Calculated properties

Compound  Case  Functional  Remark  Result
RuAl growth by thermal ALD on the aluminum-terminated (100) surface of RuAl with RuF5 as the first precursor and AlH3(N(CH3)3) as the second  doses: 10 Pa for 2 s then 100 Pa for 10 s, with 5 s purges  a mean-field microkinetic model on r2SCAN+rVV10//rev-vdW-DF2 (worse than guessing on published processes)  this model missed its lab check; some by-products' volatility is assumed; saturation is unsure, as dense layers rebuild the surface; no growth of RuAl, with solid AlF3 favoured; that may be false, as this functional puts deposition too far uphill; the co-reactant alone keeps depositing its own metal; not yet steady; a gap in growth may be false, as a full layer can jam in the model  net growth per cycle (GPC) of Al at 400 °C -0.0077 atoms/nm²; net growth per cycle (GPC) of Ru at 400 °C 0.00 atoms/nm²
thermal atomic layer deposition of Al3Ti from TiCl4, followed by AlI3 and then H2, on the Al-terminated Al3Ti(110) surface  doses: 10 Pa for 2 s then 100 Pa for 10 s then 100 Pa for 10 s, with 5 s purges  a mean-field microkinetic model on optB88-vdW//rev-vdW-DF2 (worse than guessing on published processes)  this model missed its lab check; etching; that may be false, as this functional puts deposition too far uphill; the amount may depend on the film's assumed reach; the outcome rests on a by-product's vapour pressure, which is very unsure  net growth per cycle (GPC) of Al at 300 °C -11 atoms/nm²; net growth per cycle (GPC) of Ti at 300 °C -3.8 atoms/nm²